DFT results

[r²SCAN] amorphous InGaZnO4 of low density (5.24 g/cm³), Zn atom (neighbours O at 1.86, 1.87 and 2.04 Å; nearest metal Zn at 3.18 Å; 3.69 Å from the defect) at interstitial H (charge +1; as a hydroxyl; nearest metals Zn at 2.4 Å, Zn at 2.4 Å, In at 2.7 Å, In at 2.7 Å and In at 2.7 Å) (remark: not checked against measurements; a learned potential made the glass; without the cell's charged background, about 0.2 eV higher per unit of positive charge; with the core hole its sign may differ): Zn 1s binding energy shift without final-state effects, relative to the Zn average in the defect-free film = 0.42 eV, initial-state chemical shift of the Zn 1s XPS binding energy from the same atom's defect-free value = 0.54 eV